| formula | symmetry | functional | remark | highest optical phonon frequency at Γ [cm^-1] |
|---|---|---|---|---|
| O10 P3 Sn2 | #11 | DFT-r2SCAN | has imaginary modes; without LO-TO splitting | 1167 |